{"compound": "MgO", "space_group": "Fm-3m", "system": "recoiling O atom, bonded to 6 Mg, 184-atom cell at 0 K, kicked along [-0.24 -0.73 1], 37° from pointing at a bonded neighbour, on a line that passes 0.7 Å from the O atom 2.9 Å ahead, one trajectory after a recoil of 24.8 eV", "method": "r2SCAN molecular dynamics", "remark": "an atom ends near the limit at which its site counts as vacant", "final N_vac(Mg)": 0.00, "final N_vac(O)": 1}
{"compound": "cubic Si (silicon)", "space_group": "Fd-3m, No. 227", "system": "Ni_i at the interstitial-type Frank partial, Burgers vector 1/3⟨111⟩, line along ⟨110⟩, fault plane (111), core structure: 5/7 ring, with every atom fourfold, one defect per 15.4 Å of line", "method": "r2SCAN", "d_min(Ni–X) in bulk, X = any neighboring atom, charge state 0 [Å]": 2.29, "net charge on the nickel atom from Löwdin population analysis, for the bulk defect with total charge 0 [e]": 0.51, "relaxation volume in the bulk, charge state 0 [Å³]": 4.3}
{"compound": "ThCr2Si2-type As2LaPd2", "system": "r2SCAN structure", "method": "PBEsol + Boltzmann transport with a constant mean free path", "remark": "not checked against measurements", "three-axis average of the transverse orbital MR at a field-mean free path product of 100 T nm [%]": 1.0, "three-axis average of the transverse orbital MR at a field-mean free path product of 1000 T nm [%]": 25, "longitudinal orbital MR ratio [ρ(B) − ρ(0)]/ρ(0) at Bℓ = 100 T nm, three-axis mean [%]": 0.63, "longitudinal orbital MR ratio [ρ(B) − ρ(0)]/ρ(0) at Bℓ = 1000 T nm, three-axis mean [%]": 14}
{"compound": "monolayer SnSe in the SnS structure", "system": "at -1% biaxial strain, in a form with no polar shift, on the polar form's lattice", "method": "HSE06 on r2SCAN+rVV10 geometries", "remark": "not checked against measurements", "total energy with respect to the polar structure [meV per 4-atom cell]": 49.07}